First-principles data

adsorbed CH2CHC(O)CHCCHC on Ru(0001)
functional: r2SCAN+rVV10//rev-vdW-DF2
remark: the same calculation in rev-vdW-DF2 missed its lab check
energy of formation from CH4(g), H2O(g) and H2(g): 6.52 eV

adsorbed CH3CH2CH2CH2 on Rh(211)
functional: optB88-vdW//rev-vdW-DF2
remark: the same calculation in rev-vdW-DF2 missed its lab check
reaction energy of formation from gaseous CH4 and gaseous H2: 1.61 eV

adsorbed CC(O)CC(C)O on Mo(321)
functional: rev-vdW-DF2
remark: this method missed its lab check
energy of formation from CH4(g), H2O(g) and H2(g): 4.35 eV

oxygen interstitial (O_i) in a-InGaZnO4 quenched at a rate of 3 K/ps, site with a peroxide configuration at q = 0, O–Ga = 2.02 Å and O–In = 2.22 Å on one O, O–In = 2.16 and 2.24 Å on the other, E_F at the CBM, referenced to ½O2
functional: DFT-r2SCAN
remark: a learned potential made the glass; not checked against measurements, and a related check on crystals missed; one site in one model
E_form, charge state 0: 1.12 eV
E_form, charge state -2: -0.64 eV